Calculated properties

With r2SCAN meta-GGA, we obtain for CdPbSnS3 (Pm) an energy of mixing from Pb2SnS3 and Cd2SnS3 in the P21/m structure of 23.62 meV/atom.